DFT results

When an SnS-type monolayer of GeSe (uniform polarization reversal at fixed lattice) is calculated with LDA (remark: not checked against measurements), the switching barrier is 19.87 meV per 4-atom cell.
When a single SnSe sheet adopting the SnS crystal structure (at +2% strain along the zigzag axis with the other axis held, uniform polarization reversal at fixed lattice) is calculated with r2SCAN (remark: not checked against measurements), the switching barrier is 112.21 meV per 4-atom cell.